Ti₃GeO₈ (P-4m2), Ta_Ti (site 1 of 2), substitution level 1/12 by hybrid DFT (HSE06) (remark: doubtful: the k-mesh, or the interpolation on it, may be too coarse) → calculated largest spacing between adjacent energy levels near the Fermi level 3.467 eV, M_tot per cell 0.000 μ_B, highest spin moment of any atom 0.000 μ_B
ScNbSi (P4/nmm), (001) slab, 14.6 Å thin film by BLYP → electronic density of states near the Fermi level (within about 0.2 eV) 0.885 states/eV per atom
ordered CaPd₂Ge₁.₅Si₀.₅ (C222), La_Ca, substitution level 1/6 by DFT-PBEsol → energy of substitution -0.84 eV
In2SnSe3 (P21/m), Cd substituting for In (7-fold site), 12.5% Cd by DFT-PBEsol → calculated energy separation between the highest filled and lowest empty states 0.000 eV
MgRh₂Ni (I-4m2) by OFR2 → electronic density of states near the Fermi level (within about 0.4 eV) 1.054 states/eV per atom
V2Pd2C (R-3m), neutral B interstitial, 35-atom cell, from the pure elements by PET-OMAD-S (machine-learned potential) → E_f -0.10 eV
MoRh₄ (C2/m), Mn_Mo, substitution level 1/6 by DFT (r2SCAN) → electronic density of states near the Fermi level (within about 0.4 eV) 1.065 states/eV per atom, near-E_F spin polarization 0.75 %, M_tot per cell 4.056 μ_B, highest spin moment of any atom 3.901 μ_B
CoSeBr (Pmmn), nanosheet, 1L nanosheet by HISS (remark: doubtful: the run may have ended in a false, metastable or unconverged electronic or spin state) → highest spin moment of any atom 0.684 μ_B
Ni₂B (Pnma), (001) slab, 12.5 Å thin film by HSE12 → electronic density of states near the Fermi level (within about 0.2 eV) 0.328 states/eV per atom
CaScAsO (Pmma), S_O, substitution level 1/8 by r²SCAN+D3(BJ)-ATM → energy of substitution 3.52 eV
Fe2Co2Ge (R-3m), (0001) surface, 12.4 Å film by hybrid DFT (HSE06) (remark: doubtful: it includes the strain energy of another functional's geometry) → specific surface energy 2.42 J/m^2
NbCo₄Al₅ (P4/mmm), (110) slab, 6.0 Å thin film by DFT (r2SCAN) → mean NN distance 2.450 Å, slab thickness between the outermost nuclei 4.154 Å, smallest interatomic separation 2.377 Å